Simulation summary

Calculations on a C atom (in a molecule with no bond to the surface; bonded to 3 H and Si; one of 3 alike) of intact adsorbed trimethyl(pyrrolidino)silane on hydroxylated α-Al₂O₃(0001) termination with 15.3 μ-OH/nm² (adsorbate coverage of 0.73 per nm²) with HSE06 ΔSCF on r2SCAN+rVV10 geometries (remark: not checked against measurements) yield a core-level C 1s binding-energy shift (relative to C bonded to 3 H and Si in gaseous SiMe3(NC4H8)) of -0.79 eV.

With r2SCAN+rVV10 on rescaled rev-vdW-DF2 geometries, we obtain for Zn_Ta in ε-TaN(10-11) (N termination, site depth 0.9 Å) (remark: the same calculation in rev-vdW-DF2 missed its lab check on pure metals) a substitutional formation energy E_form (Zn supplied by solid zinc, Ta removed to solid tantalum) of 2.28 eV and a solute segregation energy (zero at the corresponding site 3.3 Å deep, negative where this site is more stable) of -1.30 eV.

Calculations on the aqueous cleavage of the Si-As bond of SiH2(OH)-AsH2 (a cluster model of arsenic-doped silicon) by F⁻ with NH4⁺ (microsolvated by 3 additional H2O, c(preassociated etchant) = 1 mol/L, associative path) with ωB97M-V/SMD//B3LYP-D4 (remark: this method missed its lab check) yield a largest free energy barrier at 25 °C measured from the reactants or any preceding minimum of 37.7 kJ/mol and a log10 of the reaction rate per bond in 1/s from the Eyring equation at 25 °C with the preassociated etchant complex at 1 M of 6.2.

With r2SCAN, we obtain for the 12 non-hydroxyl O atoms (those within 4 Å of the defect) at interstitial H (charge +1; as a hydroxyl; nearest metals Ga at 2.5 Å, Ga at 2.5 Å, Zn at 2.6 Å, In at 2.7 Å and In at 2.7 Å) in amorphous In-Ga-Zn-O (In:Ga:Zn = 2:1:2) (remark: not checked against measurements; a learned potential made the glass; includes a lasting rearrangement of the glass; without the cell's charged background, about 0.2 eV higher per unit of positive charge) a mean initial-state O 1s core-level shift (CLS) in binding energy vs. the same atoms without the defect of -0.13 eV.

Calculations on the reaction MoO2(acac)2* → MoO(acac)2* + O* on Mo(110) precovered with 1.7 acac per nm² (1.75 nm² cell, acac: acetylacetonate) with r2SCAN+rVV10//rev-vdW-DF2 (remark: the same calculation in rev-vdW-DF2 missed its lab check on clean surfaces' barriers; the saddle has no imaginary mode on a rigid slab; the layer rearranges into a higher form than its reference, and a lower one may exist; the search may have missed a lower arrangement of the layer) yield an activation energy from the adsorbed reactant of 0.85 eV, a TS energy vs. gas-phase reactant of -5.32 eV and a transition-state energy relative to that on the clean surface, both referenced to the gas phase of 1.11 eV.

Calculations on interfacial B in the Cu(111)/TaN(111) coincidence cell (rocksalt TaN terminated by Ta) (most favorable segregation site, 1 solute per 0.72 nm², supercell with 13:9 surface cells, rotation angle 13.9°, in-plane strains in TaN of -2.3% and -2.3%) with r2SCAN (remark: an idealized interface, with no sites tried inside the TaN; the partner has distorted) yield a d_min(B-Cu) at the B solute of 2.15 Å, a d_min(B-Ta) at the B solute of 2.26 Å, a Bader charge of solute B of -0.53 e and an atomic volume of the B solute (Voronoi) of 9.5 Å3.

With HSE06, we obtain for Re on Ti's site in rutile TiO2 in P42/mnm (remark: spin-orbit coupling matters here, and is left out; less sure for a partly filled d or f shell; a charge may not be stable; the host's gap is unsure) a (+2/+1) CTL above the VBM of 2.30 eV and a (+2/+1) CTL below the CBM of 1.11 eV.

Calculations on a regular C-C bond near the SiO₂/4H-SiC interface (polar faces, model 4) (1.1 Å into the 4H-SiC from interface 1, the Si face, (0001), of 4H-SiC against SiO2, total charge +1, reaction: among the atoms of C-H-C, a step that breaks C-H and forms C-C and O-H) with HISS (remark: one path at one site in one model; a more direct path may be much lower; not checked against measurements) yield an E_TS − E_IS of 1.41 eV.

With r2SCAN, we obtain for Heᵢ diffusion in IrSi in Pnma (He kick-out mechanism on the Si sublattice, rate-limiting saddle for three-dimensional diffusion, 2 Si and 4 Ir around He, host Si relaxed off-site) (remark: rough, from a coarse k-mesh) a relaxation volume ΔV_rel of 9.7 Å3.

Calculations on a silicon–indium defect pair (SiGe–InGe) in diamond-cubic Ge (at the measured lattice, charge -1, C3v symmetry, local vibrational mode: the 2nd highest of 2, mainly a stretch of In-Si) with r2SCAN yield a fractional contribution of the defect's silicon atom to the kinetic energy of the mode of 0.85, a squared amplitude of the normalised mass-weighted eigenvector on one In atom at a distance of 2.51 Å from the defect Si of 0.09, a mode KE fraction on one Ge (2.38 Å from defect Si) of 0.02 and a vibration angle of the defect's Si atom from a ⟨111⟩ direction of 0 °.

Calculations on m-phase HfO₂ (P21/c) containing aluminum at 6.25% and tungsten at 3.12% of all cations (zero external stress, random alloy modelled by one Hf₂₉Al₂WO₆₄ SQS) with HSE06 (remark: not checked against measurements) yield a shortest edge length of the pseudo-cubic unit cell of 5.100 Å, an intermediate-length cell edge in the pseudocubic setting of 5.124 Å and a longest pseudocubic axis of 5.311 Å.

Calculations on a shorted capacitor of polar (Pca21) Hf0.5Zr0.5O2 (001) between W(110) electrodes (8 cation planes thick, ordered alloy, bcc W strained to fit the film, abrupt single-domain model, polarization counted from cubic fluorite, with Nb in place of the metal of the electrode's first plane at its top interface, at the top electrode) with PBEsol on r2SCAN+rVV10 geometries (remark: the same calculation in r2SCAN+rVV10 missed its lab check; includes any change in the interface's bonding) yield a change in electron Schottky barrier height on polarization reversal (P away from minus toward the electrode) of -0.06 eV.

Calculations on the reaction Co* + MoF6(g) → [1 Mo in Co's place, with 4 F adsorbed]* + CoF2(g) at a top Co atom (originally bonded to 5 O) on CoO (100) surface, no adsorbates (1.42 nm² supercell) with HSE06-D3(BJ)//r2SCAN+rVV10 (remark: not checked against measurements; the new atom lies far from the old one's site) yield a reaction energy ΔE of the surface conversion of -1.15 eV.

With r2SCAN, we obtain for a Janus monolayer of SnS-type PbGeSe₂ with the GeSe half above and the PbSe half below (zigzag-direction polar variant, lattice of the polar phase) (remark: not checked against measurements) a ΔE vs. the polar structure of 194.00 meV per 4-atom cell.

Calculations on an yttrium–boron defect pair (YAl–BAl) in w-AlN (charge -1, spin 1/2, about Cs symmetry, nucleus: Al with 4 N at 1.88 to 1.92 Å and 1 B at 2.39 Å, 2.39 Å from the atom with the most spin, mean of 2 alike) with DD-PBE0 on HSE06 geometries (remark: the isotropic part lacks core polarization) yield a ²⁷Al isotropic hyperfine coupling constant of -8.42 MHz and a b(²⁷Al) = (A_∥ − A_iso)/2 of 7.68 MHz.

Calculations on a hydrogen–titanium defect pair (Hᵢ–Ti_Hf) in HfZrO₄ in Pc (polar o-phase, Hf/Zr on alternating (001) planes, q = 0, defect point group C1) with RPBE at r2SCAN's lattice yield a H–O bond length at the defect of 0.978 Å and a H···O distance from the defect H atom to the nearest acceptor it points toward of 2.073 Å.